trigonal MoWCr₂N₄ (P3m1), tin-for-chromium substitution (site 2 of 4), 8.33% Sn substitution
functional: PBEsol
remark: doubtful
D(E) averaged from about 0.4 eV below to about 0.4 eV above E_F: 0.552 states/eV per atom
electron spin polarization in an energy window around E_F: 4.29 %
net spin magnetization integrated over the cell: 2.835 Bohr magnetons
largest local magnetic moment (spin contribution): 1.406 Bohr magnetons

monoclinic Sn₂AgAu₇Sb₂ (C2/m), aluminum-for-tin substitution, sublattice concentration 1/8
functional: HSE06
remark: doubtful: it includes the strain energy of another functional's geometry
substitution energy: -0.29 eV

Pt8Te3Se5 (Cm)
functional: vdW-DF-cx
D(E) averaged from about 0.4 eV below to about 0.4 eV above E_F: 0.472 states/eV per atom

rhombohedral Al₂Cr₂V₃ (R-3m), neutral antisite aluminum on the chromium sublattice, 28-atom simulation cell
functional: PBEsol
mean outward NN displacement Δr around the defect: 0.088 Å
largest displacement of a host atom: 0.149 Å

tetragonal Ga₂GeTe (I-42d), (110) slab, 12.6 Å thick film
functional: HSE06
mean nearest-neighbour (NN) spacing: 2.515 Å
distance between the top and bottom atomic planes of the slab: 11.51 Å
shortest interatomic distance: 2.438 Å

hexagonal Co₂Ta₉S₆ (P-62m), nickel-for-cobalt substitution, sublattice concentration 1/4
functional: OFR2
D(E) averaged from about 0.4 eV below to about 0.4 eV above E_F: 0.510 states/eV per atom

tetragonal Pd₅MnMg₄ (P4/mmm)
functional: SevenNet-l3i5 (machine-learned potential)
remark: not the ground state
elastic constant C44: 40.74 GPa
Poisson's ratio from the Hill-averaged bulk and shear moduli: 0.391
v_L (polycrystal): 4.705 km/s
transverse sound velocity v_t of the polycrystalline aggregate: 1.992 km/s
Debye temperature derived from elastic moduli: 266.2 K

SrMg5Te2Se4 (C2)
functional: HSE06
mean Te–neighbor distance (6 nearest neighbors): 2.970 Å
mean Se–neighbor distance (6 nearest neighbors): 2.849 Å

B2 RuV, sodium-for-vanadium substitution, sublattice concentration 1/16
functional: r2SCAN
cell length a: 2.992 Å
mean dopant–neighbour distance over the 8 closest atoms: 2.664 Å
change in average atomic volume: 0.566 %

monoclinic AlKS₂ (C2/c), (001) slab, 5.1 Å thick film
functional: HSE06
remark: doubtful: the cells may differ in a second way, such as a distortion that only some of them made, so their differences needn't come from the stated change
ionisation energy: 5.68 eV

orthorhombic PdK₂S₂ (Immm), (100) slab, 10.8 Å thick film
functional: LDA
ionisation energy: 3.22 eV

tetragonal Sc₂S (P4/nmm)
functional: TASK
D(E) averaged from about 0.4 eV below to about 0.4 eV above E_F: 0.587 states/eV per atom

orthorhombic SnZr₂ (Pnma), neutral zirconium self-interstitial, zirconium-rich, 24 atoms/cell
functional: HSE06
remark: doubtful: it includes the strain energy of another functional's geometry
E_form: 4.67 eV

rhombohedral PtTe (R-3m), ruthenium-for-platinum substitution, sublattice concentration 1/14
functional: rVV10
remark: doubtful
substitution energy: 1.35 eV

monoclinic Zn₂Pb₃S₅ (C2/m), (010) slab, 8.2 Å thick film
functional: r2SCAN+rVV10
theoretical lowest direct bandgap: 1.861 eV

triclinic Al₇Zn₄Y₃ (P-1), neutral missing zinc atom (9-fold site), 28-atom simulation cell
functional: vdW-DF-cx
D(E) averaged from about 0.4 eV below to about 0.4 eV above E_F: 0.408 states/eV per atom